## Na2Li2TeO5 (#12)
r2SCAN+rVV10 results
total magnetic moment per atom: 0.00 μB/atom